Computed values

[r²SCAN on r²SCAN+rVV10 geometries] bare Si0.5Ge0.5(100) in the p(2×2) buckled-dimer reconstruction, Mo atom (bonded to 2 O and 2 Cl, and to Ge of the surface) of intact adsorbed MoO2Cl2, coverage 0.82 per nm² (remark: one random arrangement of the alloy; at best metastable, as a reacted form is lower): Bader charge of Mo (ground state) = 2.09 e
[r2SCAN] Zn at the fcc Ir Σ9 (114)[1-10] symmetric tilt GB, one solute atom per 1.25 nm² (remark: not checked against measurements; the parted cell's thin grains changed as it relaxed): free-surface segregation energy from a substitutional site in bulk Ir (negative if bound) (solute left where the cleavage finds it) = -1.06 eV
[PBEsol on HSE06 geometries] GaN, Ga-site Os, charge +2, spin 1/2, about Cs symmetry, nucleus: Ga with 4 N at 1.91 to 2.05 Å, 3.21 Å from the atom with the most spin, mean of 2 alike (remark: the isotropic part lacks core polarization): isotropic ⁶⁹Ga hyperfine coupling a = 56.3 MHz, axial ⁶⁹Ga hyperfine coupling b (A∥ = a + 2b) = 6.81 MHz
[LAK on r²SCAN geometries] amorphous In-Ga oxide (In:Ga = 2:1), O atom (bonded to 2 In and 1 Ga; to 3 In and 1 Ga without the defect; 2.47 Å from the defect) at interstitial H (charge +1; as a hydroxyl; nearest metals In at 2.5 Å, In at 2.6 Å, In at 2.8 Å, Ga at 2.9 Å and In at 3.0 Å) (remark: such values missed their lab check; a learned potential made the glass; includes a lasting rearrangement of the glass): quadrupole coupling C_Q of ¹⁷O = -2.89 MHz
[optB88-vdW//rev-vdW-DF2] splitting of Al(CH2CHCH2)(CH3)* into Al(CH2CHCH2)* and CH3* on the NiAl(100) surface with aluminum as the outermost layer (remark: the same calculation in rev-vdW-DF2 missed its lab check): activation barrier from the adsorbed reactant = 0.49 eV
[r2SCAN] diffusion of the pair of substitutional Al and a vacancy on Ta sites along the Σ13 (31-40) twin boundary in WC-type TaN (remark: not checked against measurements; not relaxed in its magnetic state): migration barrier in the easiest direction minus the bulk's = -0.50 eV, migration barrier in the easiest direction minus the bulk's, plus the segregation energy = -2.50 eV
[HSE06] 4H-SiC (#186), complex of antisite Si on the C sublattice and Si-site Ti, 4H polytype, charge -1, spin 1/2, on the quasi-cubic site of C and the quasi-cubic site of Si, about Cs symmetry, nucleus: Si with 4 C at 1.83 to 1.90 Å, 3.23 Å from the atom with the most spin, mean of 2 alike (remark: the isotropic part lacks core polarization): isotropic ²⁹Si hyperfine coupling a = -21.0 MHz, axial ²⁹Si hyperfine coupling b (A∥ = a + 2b) = -1.14 MHz
[rev-vdW-DF2//r²SCAN+rVV10] clean Pt(111), reaction O2 → O* + O* (dissociative adsorption), 1.07 nm² cell (remark: r2SCAN+rVV10 missed its lab check on barriers; its electronic state is in doubt): activation barrier (from the adsorbed state) = 0.37 eV, transition-state energy (relative to the separated reactants) = -0.35 eV, reverse barrier = 0.38 eV, overall barrier (largest rise from any state to a later one) = 0.37 eV
[rev-vdW-DF2] C2H2(ads) → 2 CH(ads) on Mo3Si(110) (Si-terminated) with a preadsorbed Si coverage of 17.7 nm⁻², 1.35 nm² cell (remark: this method missed its lab check on clean surfaces' barriers; the surface itself rearranges; the search may have missed a lower arrangement of the layer; the barrier may be too low, as DFT didn't follow the whole path): activation barrier from the adsorbed reactant = 1.46 eV, energy of the transition state relative to the gas-phase reactant = -0.92 eV, energy of the transition state less that on the clean surface, both relative to the gas = 0.42 eV
[r2SCAN] Ge3N4 (#176), β-Si3N4-type structure, in shear on (01-10) along [0001], other stresses relaxed: strain normal to the plane (at 21% shear strain) = -0.8 %, strain normal to the plane (at 22.8% shear strain) = -1.1 %
[r²SCAN+rVV10] a single Sb adatom at an A step (with a square microfacet) of Au(111): energy at the step's foot relative to the terrace = -0.812 eV
[r²SCAN ΔSCF on r²SCAN+rVV10 geometries] hydroxylated monoclinic ZrO2(-111), with 4.5 bridging OH per nm², N atom (in C6H16HfN2; bonded to 2 C and Hf; accepting an H bond from O) of the adsorbed product of the step O-H* + O-Hf(NEtMe)3* → (O)2Hf(NEtMe)2* + HNEtMe (earlier: Hf(NEtMe)4 binds at O-H and loses NEtMe as HNEtMe), coverage 0.75 per nm² (remark: its lab check passed, but had no case like this; the product may have lower forms): core-level N 1s binding energy (from the vacuum level of the adsorbate-free surface, calibrated to one measured line) = 402.22 eV